{"formula": "YScC", "sg": "P2/m, no. 10", "xc": "GGA-PBEsol", "lowest zone-centre optic mode frequency (negative when imaginary) [cm⁻¹]": 129.5}
{"formula": "Mg3PtAl3Ge2", "sg": "P-62m, no. 189", "xc": "PET-OMAD-S (machine-learned potential)", "lowest zone-centre optic mode frequency (negative when imaginary) [cm⁻¹]": 118.7}
{"formula": "aluminum monoxycarbide", "sg": "I-42d, no. 122", "xc": "r²SCAN", "lowest zone-centre optic mode frequency (negative when imaginary) [cm⁻¹]": 277.2, "mean κ_lat (T = 300 K) [W m-1 K-1]": 42.16, "κL perpendicular to c at room temperature [W m-1 K-1]": 39.64, "lattice thermal conductivity κL along c at room temperature [W m-1 K-1]": 47.19, "isotropic average of the lattice thermal conductivity tensor at room temperature in the absence of isotopic disorder [W m-1 K-1]": 42.23}
{"formula": "LaLuInF7", "sg": "Amm2, no. 38", "xc": "r²SCAN", "lowest zone-centre optic mode frequency (negative when imaginary) [cm⁻¹]": -65.52, "one-third of the trace of the high-frequency dielectric tensor": 2.540, "polarization-averaged long-wavelength refractive index": 1.594}